polar orthorhombic (Pca21) Hf0.5Zr0.5O2 with Sr on 3.12% of the cation sites and compensating vacancies on 1.56% of the O sites, (001) film at +1% biaxial strain, one quasi-random Zr16Hf15SrO63 cell, uniform polarization reversal through the tetragonal structure by r2SCAN+rVV10 (remark: this method missed its lab check; real films switch at far lower fields) => intrinsic coercive field from the maximum slope of the switching path, forward 11.2 MV/cm, ideal coercive field from the steepest point of the switching energy profile, backward 7.9 MV/cm
Lu-doped polar orthorhombic HfO2 (Pca2₁) with Lu on 6.25% of cation sites and charge-compensating vacancies on 1.56% of O sites, (111) film at -2% biaxial strain, one quasi-random Hf30Lu2O63 cell, uniform polarization reversal with the polar and spacer layers swapping roles by r2SCAN+rVV10 (remark: this method missed its lab check; real films switch at far lower fields) => intrinsic coercive field from the maximum slope of the switching path, forward 12.9 MV/cm, ideal coercive field from the steepest point of the switching energy profile, backward 11.7 MV/cm
Mg/Hf co-substituted wurtzite Al0.75Sc0.25N with cation-site fractions of 2.08% Mg and 2.08% Hf, stress-free, one quasi-random Al34Sc12HfMgN48 cell, uniform polarization reversal through the layered hexagonal structure by DFT (LDA) (remark: the same calculation in r2SCAN+rVV10 missed its lab check; real films switch at far lower fields) => intrinsic coercive field from the maximum slope of the switching path, forward 11.8 MV/cm, ideal coercive field from the steepest point of the switching energy profile, backward 10.9 MV/cm
Mg/Hf co-substituted wurtzite GaN with cation-site fractions of 8.33% Mg and 8.33% Hf, (0001) film at 0% biaxial strain, one quasi-random Ga40Mg4Hf4N48 cell, uniform polarization reversal through the layered hexagonal structure by DFT-r2SCAN (remark: the same calculation in r2SCAN+rVV10 missed its lab check; real films switch at far lower fields) => intrinsic coercive field from the maximum slope of the switching path, forward 35.3 MV/cm, ideal coercive field from the steepest point of the switching energy profile, backward 35.0 MV/cm
polar orthorhombic (Pca21) Hf0.5Zr0.5O2 with Al on 6.25% of the cation sites and Ta on 6.25% of the cation sites, (001) film at -2% biaxial strain, one quasi-random Hf14Zr14Al2Ta2O64 cell, uniform polarization reversal with the polar and spacer layers swapping roles by DFT-r2SCAN (remark: the same calculation in r2SCAN+rVV10 missed its lab check; real films switch at far lower fields) => intrinsic coercive field from the maximum slope of the switching path, forward 14.6 MV/cm, ideal coercive field from the steepest point of the switching energy profile, backward 12.6 MV/cm
polar orthorhombic (Pca21) Hf0.5Zr0.5O2, (101) film at 0% biaxial strain, one quasi-random Hf16Zr16O64 cell, uniform polarization reversal with the polar and spacer layers swapping roles by DFT (LDA) (remark: the same calculation in r2SCAN+rVV10 missed its lab check; another path to the same state is lower; real films switch at far lower fields) => intrinsic coercive field from the maximum slope of the switching path, forward 17.9 MV/cm, ideal coercive field from the steepest point of the switching energy profile, backward 17.3 MV/cm
wurtzite AlN with Si on 6.25% of the cation sites and compensating vacancies on 2.08% of the cation sites, (0001) film at -3% biaxial strain, one quasi-random Al44Si3N48 cell, uniform polarization reversal through the layered hexagonal structure by DFT-r2SCAN (remark: the same calculation in r2SCAN+rVV10 missed its lab check; real films switch at far lower fields) => intrinsic coercive field from the maximum slope of the switching path, forward 49.9 MV/cm, ideal coercive field from the steepest point of the switching energy profile, backward 50.1 MV/cm
polar orthorhombic (Pca21) HfO2 with Gd on 6.25% of the cation sites and compensating vacancies on 1.56% of the O sites, (001) film at -1% biaxial strain, one quasi-random Hf30Gd2O63 cell, uniform polarization reversal with the polar and spacer layers swapping roles by DFT-PBEsol (remark: the same calculation in r2SCAN+rVV10 missed its lab check; real films switch at far lower fields) => intrinsic coercive field from the maximum slope of the switching path, forward 14.0 MV/cm, ideal coercive field from the steepest point of the switching energy profile, backward 9.3 MV/cm
Ho-doped polar orthorhombic ZrO2 (Pca2₁) with Ho on 6.25% of cation sites and charge-compensating vacancies on 1.56% of O sites, stress-free, one quasi-random Zr30Ho2O63 cell, uniform polarization reversal with oxygen crossing the cation planes, through Pbcm by DFT (LDA) (remark: the same calculation in r2SCAN+rVV10 missed its lab check; real films switch at far lower fields) => intrinsic coercive field from the maximum slope of the switching path, forward 16.1 MV/cm, ideal coercive field from the steepest point of the switching energy profile, backward 14.7 MV/cm
Mg/Si co-substituted wurtzite GaN with cation-site fractions of 16.7% Mg and 16.7% Si, (0001) film at 0% biaxial strain, one quasi-random Ga32Mg8Si8N48 cell, uniform polarization reversal through the layered hexagonal structure by DFT (LDA) (remark: the same calculation in r2SCAN+rVV10 missed its lab check; real films switch at far lower fields) => intrinsic coercive field from the maximum slope of the switching path, forward 42.2 MV/cm, ideal coercive field from the steepest point of the switching energy profile, backward 42.6 MV/cm
polar orthorhombic (Pca21) ZrO2 with Ba on 6.25% of the cation sites and W on 6.25% of the cation sites, stress-free, one quasi-random Zr28Ba2W2O64 cell, uniform polarization reversal through the tetragonal structure by DFT-PBEsol (remark: the same calculation in r2SCAN+rVV10 missed its lab check; probably an upper bound; the tetragonal structure is distorted; real films switch at far lower fields) => intrinsic coercive field from the maximum slope of the switching path, forward 8.8 MV/cm, ideal coercive field from the steepest point of the switching energy profile, backward 9.3 MV/cm
polar orthorhombic (Pca21) Hf0.5Zr0.5O2 with Be on 3.12% of the cation sites and compensating vacancies on 1.56% of the O sites, (111) film at 0% biaxial strain, one quasi-random Zr16Hf15BeO63 cell, uniform polarization reversal with oxygen crossing the cation planes, through Pbcm by DFT (LDA) (remark: the same calculation in r2SCAN+rVV10 missed its lab check; real films switch at far lower fields) => intrinsic coercive field from the maximum slope of the switching path, forward 15.3 MV/cm, ideal coercive field from the steepest point of the switching energy profile, backward 15.4 MV/cm